| Formula | Functional | Work of interfacial separation [J/m^2] | Shortest distance across the interface [Å] | Dipole potential step across the interface [eV] |
|---|---|---|---|---|
| Pnma Sr3SiO(001) on Fd-3m Ge(110), fit 2 | r2SCAN+rVV10 | 1.82 | 2.29 | -2.49 |